Calculations on Os at the Ge position in argutite (GeO2) (charge +2, atom: O with 2 Ge at 1.90 to 1.97 Å and 1 Os at 1.92 Å, 1.9 Å from the defect) with r2SCAN ΔSCF (remark: such values missed their lab check; less sure, as charge may have moved towards the hole) yield an O 1s BE shift vs. pristine crystal of 0.83 eV and a screening contribution to the O 1s binding-energy shift with respect to the pristine crystal of -0.83 eV.
With r2SCAN ΔSCF on HSE06 geometries, we obtain for an O atom (bonded to 3 Al at 1.78 to 1.83 Å; 4.1 Å from the defect's centre; 2.2 Å into the amorphous Al2O3 from the interface) at Sn on Ga's site with added H (charge 0; 1.1 Å into the amorphous InGa3Zn2O8 from the interface) in a stack of amorphous Al2O3 film on amorphous InGa3Zn2O8 (remark: atoms' shifts narrowly missed their lab check; one small model of the interface) an oxygen 1s binding energy minus its average over the interior of the amorphous Al2O3 lacking the defect of 0.19 eV.
Calculations on an O atom (neighbours Ga at 1.88 Å (which has 5 O), In at 2.06 Å (6 O), In at 2.17 Å (6 O); 3.12 Å from the defect) at an O vacancy (charge 0; the missing O was bonded to 3 Ga; nearest metals Ga at 1.5 Å, Ga at 1.5 Å, Ga at 2.4 Å, Ga at 3.0 Å and Ga at 3.0 Å) in amorphous In-Ga-O with In:Ga = 1:2 with r2SCAN ΔSCF (remark: not checked against measurements; a learned potential made the glass) yield an O 1s core-level binding energy shift relative to the O average in the defect-free film of -0.93 eV.
Calculations on an O atom (neighbours Ga at 1.81 Å (which has 4 O), Ga at 1.89 Å (4 O), Zn at 1.95 Å (4 O); 3.24 Å from the defect) at an O vacancy with one H 2.4 Å away (charge -1; as H on metal; the missing O was bonded to 1 In, 1 Ga and 2 Zn; the metals nearest to the vacant site are Zn at 1.5 Å, Zn at 1.6 Å, In at 2.0 Å, Ga at 3.0 Å and Ga at 3.6 Å) in amorphous In-Ga-Zn oxide (In:Ga:Zn = 1:1:2) with LAK ΔSCF on r2SCAN geometries (remark: not checked against measurements; a learned potential made the glass; it may ionize in a larger cell; metals trap two of the electrons, and in HSE06 such forms are almost never as stable as charge +1; includes a lasting rearrangement of the glass; without the cell's charged background, about 0.2 eV higher per unit of positive charge) yield an O 1s core-level binding energy shift relative to the O average in the defect-free film of 0.17 eV.